| compound | symmetry | case | theory | remark | result |
|---|---|---|---|---|---|
| substrate-free ZrO2 film with a thickness of 6 cation layers, cut parallel to the (111) plane of the polar Pca21 crystal | - | polar axis c, with 1 × (OH⁻ added on the positive face and H⁺ added on the negative face), doped with 2 N for O and 1 O vacancy per 46 Å² cell, dopants in the outermost cation layer at the polarization's positive face | r²SCAN+rVV10 | not checked against measurements; includes a lasting rearrangement of the host | shortest distance from N to O vacancy 3.18 Å; shortest distance from N to N 2.86 Å; shortest distance from O vacancy to N 2.92 Å; mean change in the bond vectors far from the dopants 0.00 Å |
| amorphous gallium-zinc oxide (1:2 Ga:Zn) | - | Zn atom (bonded to 5 O; 3.77 Å from the defect) at interstitial H (charge -1; as H on metal; nearest metals Zn at 1.6 Å, Zn at 1.7 Å, Zn at 2.0 Å, Zn at 2.7 Å and Zn at 3.4 Å) | HSE06 on r²SCAN geometries | such values missed their lab check; a learned potential made the glass; usually not the lowest form at this charge | quadrupole coupling C_Q of ⁶⁷Zn 7.3 MHz |
| OH-terminated α-cristobalite SiO2(101) with 4.9 single Si-OH groups per nm² | - | band of the Si-O stretch of OH bonded to Si (mixed with the motion of the slab's own bonds; the higher in wavenumber of 2 such; one mode per cell) at the reacting site after the step O-H* + SiH3(NiPr2) → O-SiH3* + HNiPr2, in-plane cell area of 1.6 nm² | rev-vdW-DF2 | such values missed their lab check in r2SCAN+rVV10; another conformer than in r2SCAN+rVV10; the product may have lower forms | harmonic wavenumber 954 cm-1 |
| transition state 2 for Nb-N bond breaking by aqueous H3PO4 in the oxidized Nb-nitride surface model cluster NbO(OH)2-NHNbO(OH)2 | - | 3 further explicit waters, etchant at 1 mol/L, a path on which the metal first binds the new group; at this point: H transfer | B3LYP-D4/C-PCM | - | magnitude of the imaginary frequency 619 cm-1 |
| corundum (aluminum oxide) | - | substitutional Pt on the Al site (Pt(Al)), charge +2, spin 1/2, about C1 symmetry, nucleus: O with 4 Al at 1.84 to 2.05 Å, 3.46 Å from the atom with the most spin | HSE06 | - | isotropic ¹⁷O hyperfine coupling a -3.99 MHz; axial ¹⁷O hyperfine coupling b (A∥ = a + 2b) -5.71 MHz; quadrupole coupling eQVzz/h of ¹⁷O 2.49 MHz; field-gradient asymmetry η 0.53; net spin on the atom (in its Voronoi cell) 0.031 electrons; net s spin on the atom (in its PAW sphere) 0.001 electrons |
| InP (F-43m) with Mn on 3.12% of the In sites (6.1×10²⁰ cm⁻³) | - | periodic array of neutral dopants, at the undoped r2SCAN+rVV10 lattice, site symmetry -43m, no spin-orbit coupling | LAK on r²SCAN geometries | not checked against measurements; the mass is rough, as the band is strongly mixed | band velocity relative to the undoped band's (corrected for the array's band folding, at the Fermi surface) 0.92 |
| 4H-silicon carbide | - | pair made of a F interstitial and substitutional vanadium on the Si site, lowest-energy configuration for each charge state | HSE06 | not checked against measurements | relaxation volume (charge -2, Fermi level at the valence band top) 14.6 Å³; relaxation volume (charge -2, Fermi level at the conduction band bottom) 13.9 Å³; slope of the formation energy with tensile biaxial strain in the (001) plane (charge -2, Fermi level at the valence band top) -312 meV/%; slope of the formation energy with tensile strain under uniaxial stress along [100] (charge -2, Fermi level at the valence band top, minimum over orientations) -129 meV/%; slope of the formation energy with tensile strain under uniaxial stress along [100] (charge -2, Fermi level at the valence band top, maximum over orientations) -112 meV/% |
| reaction Al(CH3)3* → Al(CH3)2* + CH3* on Al/Ni-terminated NiAl(110) precovered with 2.4 dmap per nm² | - | 1.64 nm² cell, dmap: 1-dimethylamino-2-propoxide | harmonic transition-state theory on RPBE//rev-vdW-DF2 | the layer has a lower arrangement that the search missed; the saddle has no imaginary mode on a rigid slab; the reactant is unbound in this method, so this means little | log10 of the forward rate constant in s⁻¹ (200 °C) -1.1; log10 of the forward rate constant in s⁻¹ (300 °C) 0.8; log10 of the forward rate constant in s⁻¹ (400 °C) 2.1 |
| amorphous In2O3 | - | H atom (neighbours In at 1.79 Å (which has 5 O); nearest O at 2.58 and 2.81 Å; H at 2.29 Å) at an O vacancy holding two H (charge 0; as two H on metals; the missing O was bonded to 3 In; nearest metals In at 2.2 Å, In at 2.3 Å, In at 2.4 Å, In at 3.2 Å and In at 3.2 Å) | HSE06 on r²SCAN geometries | such values missed their lab check, which had only other elements; a learned potential made the glass | quadrupole coupling C_Q of ²H 0.053 MHz; field-gradient asymmetry η 0.17 |
| Si3H8* → SiH3SiHSiH3* + H* elementary reaction on Si-terminated IrSi ((011) facet, axes b < a < c) with an Cl precoverage of 8.9 per nm² | - | in-plane cell area 1.57 nm² | harmonic transition-state theory on r²SCAN+rVV10//rev-vdW-DF2 | the same calculation in rev-vdW-DF2 missed its lab check on clean surfaces' barriers; any barrier to entering the layer is left out | log10 of the reaction probability per collision from the gas (300 °C, if the layer doesn't block it) -8.9 |
| polar orthorhombic Hf0.75Zr0.25O2 (space group 29) with cation-site Sr at 6.25% and compensating O vacancies on 3.12% of the O sublattice | - | stress-free boundary conditions, one quasirandom Hf23Zr7Sr2O62 simulation cell, whole-cell polarization switching that swaps polar and spacer layers | r²SCAN+rVV10 | not checked against measurements | energy of the reversed state relative to the start, with the dopants left in place 56.6 meV per formula unit; spontaneous polarization (half the charge switched along c) 45.9 μC/cm² |
| rutile stannic oxide | P42/mnm | substitutional S on the O site (S(O)), net magnetization 1 μB (q = +1), 0 μB (q = 0) | HSE06 | one charge is never the lowest (negative U); such values missed their lab check | relaxation energy (charge +1, from the geometry of charge 0) 0.83 eV; Huang Rhys factor (charge +1, from the geometry of charge 0) 27; effective phonon energy (charge +1, along the +1/0 configuration coordinate) 23 meV; relaxation energy (charge 0, from the geometry of charge +1) 0.87 eV; Huang Rhys factor (charge 0, from the geometry of charge +1) 31; effective phonon energy (charge 0, along the +1/0 configuration coordinate) 22 meV |
| (OH + H)/Si(100)-(2×1) (one pair per dimer, all OH on one side of the row) | - | C atom (in C4H12O4Ti; bonded to 3 H and O; C-O 1.42 Å) of reacted Ti(OMe)4 (turned into C4H13O5Ti (with OH from the slab, on Si)), θ = 0.85 nm⁻² | PBEsol ΔSCF on r²SCAN+rVV10 geometries | its lab check passed, but had no case like this; the surface is metastable, as it has a lower form; other products may be lower | core-level C 1s binding energy (from the vacuum level of the adsorbate-free surface, calibrated to one measured line) 290.59 eV |
| W (tungsten) | Im-3m | Al_W-O_i pair, 108-site supercell, pair distance 1.76 Å, no shared host neighbors, O coordinated to 5 W | RPBE on rescaled r²SCAN geometries | not checked against measurements; the interaction reaches far, so further shells and periodic images may matter | binding energy (positive if they attract) 1.282 eV |
| ferroelectric LN | - | substitutional Ag on the Li site (Ag(Li)) | r2SCAN | - | distance from the Ag atom to its nearest neighbour, O (charge +4) 2.00 Å; displacement of the Ag atom from the lattice site (charge +4) 0.19 Å; distance from the Ag atom to its nearest neighbour, O (charge +3) 2.02 Å; displacement of the Ag atom from the lattice site (charge +3) 0.12 Å; distance from the Ag atom to its nearest neighbour, O (charge +1) 2.11 Å; displacement of the Ag atom from the lattice site (charge +1) 0.06 Å |
| adsorbate-free Cu(110) | - | surface Cu atom (bonded to 11 Cu, and to Si of the adsorbate; 1.1 Å below the adsorbate-free surface's top heavy atom) beside the adsorbed product of the step SiH4 → SiH3* + H*, θ = 0.93 nm⁻² | r²SCAN+rVV10 | the product may have lower forms | shortest bond length Cu-Cu 2.45 Å; longest bond length Cu-Cu 2.56 Å; bond length Cu-Si (to the adsorbate) 2.41 Å |
| amorphous In-Ga-Zn oxide (In:Ga:Zn = 2:1:2) | - | Ga atom (bonded to 4 O; 3.26 Å from the defect) at an O vacancy holding one H (charge -1; as H on metal; the missing O was bonded to 3 In and 1 Zn; nearest metals In at 1.8 Å, In at 2.2 Å, Zn at 2.2 Å, In at 2.3 Å and Zn at 3.7 Å) | HSE06 on r²SCAN geometries | such values missed their lab check; a learned potential made the glass; it may ionize in a larger cell; metals trap two of the electrons, and in HSE06 such forms are almost never as stable as charge +1 | quadrupole coupling C_Q of ⁷¹Ga 13.5 MHz |
| gas-phase reaction Rh2Cl2(PF3)4 → Rh2Cl2(PF3)3 + PF3 | - | - | a collision-limit estimate on r²SCAN-D4//PBE0-D3(BJ) with Lindemann falloff | not checked against measurements; the program warned about an electronic state | log10 of an upper bound on the rate constant in s⁻¹ (300 °C, in 100 Pa of N2) -2.3 |
| GaN (gallium(III) nitride) | - | Sc–Fe defect pair (Sc(Ga)–Fe(Ga)), charge 0, spin 5/2, about C1 symmetry, nucleus: Ga with 4 N at 1.94 to 1.95 Å, 3.21 Å from the atom with the most spin | r²SCAN on HSE06 geometries | the isotropic part lacks core polarization; in a test radical the isotropic part was over 25% off the all-electron value | isotropic ⁶⁹Ga hyperfine coupling a 8.27 MHz; axial ⁶⁹Ga hyperfine coupling b (A∥ = a + 2b) 1.08 MHz |
| CoCp2 adsorbed on AlN(0001), with NH2 on three in four of the top Al atoms and NH3 on the rest | - | not dissociated, surface concentration 1.00E14 cm-2 | r²SCAN+rVV10 | not checked against measurements; the slab has an unscreened polarization field | adsorption energy (negative if bound) -0.51 eV |
| amorphous indium-zinc oxide (1:3 In:Zn) | - | O atom (bonded to 2 In and 2 Zn; 3.42 Å from the defect) at an O vacancy with one H 3.5 Å away (charge -1; as H on metal; the missing O was bonded to 1 In and 3 Zn; the metals nearest to the vacant site are Zn at 1.5 Å, Zn at 2.0 Å, Zn at 2.1 Å, In at 2.1 Å and In at 3.5 Å) | r2SCAN | such values missed their lab check; a learned potential made the glass; it may ionize in a larger cell; metals trap two of the electrons, and in HSE06 such forms are almost never as stable as charge +1 | quadrupole coupling C_Q of ¹⁷O 1.56 MHz; field-gradient asymmetry η 0.85 |
| acetylacetone (enol) adsorbed on bare IrO2(110) | - | coverage 0.83 per nm², intact | rev-vdW-DF2 | the thin slab distorts; at best metastable, as a reacted form is lower in r2SCAN+rVV10 | shortest bond from adsorbate C to surface Ir 2.09 Å |
| aqueous reaction H3PO4 + Al(OH)2(NHAlF(OH)(H2O))(H2O) → P(O)(OH)2(OAlF(OH)(H2O)) + Al(OH)2(NH2)(H2O) | - | un-ionized molecules at 1 M in pure water, without explicit solvation | r²SCAN-D4/SMD//B3LYP-D4 | checked against only a few measurements | Gibbs energy of reaction at 25 °C -67.4 kJ/mol |
| a-In–Ga–Zn–O with cation ratio In:Ga:Zn = 2:1:3 | - | 13 O atoms (those within 4 Å of the defect) at an O vacancy holding one H (charge -1; as H on metal; the missing O was bonded to 1 Ga and 3 Zn; nearest metals Ga at 1.8 Å, Zn at 1.9 Å, Zn at 2.5 Å, Zn at 2.9 Å and Zn at 3.3 Å) | r2SCAN | not checked against measurements; a learned potential made the glass; it may ionize in a larger cell; metals trap two of the electrons, and in HSE06 such forms are almost never as stable as charge +1; without the cell's charged background, about 0.2 eV higher per unit of positive charge | mean initial-state O 1s binding-energy shift (relative to the same atoms without the defect) 0.02 eV |